Computed values

formula, space group, system, method, lattice constant a [Å], lattice constant b [Å], lattice constant c [Å], mean distance from the doped site to its 12 nearest neighbours [Å], change in volume per atom [%]
orthorhombic RuPtCu₂Al₄, "Cmm2, No. 35", "Fe at the Al position (Fe(Al)) (site 1 of 3), 25% Fe doping", PBE, 5.070, 8.248, 5.206, 2.703, -1.197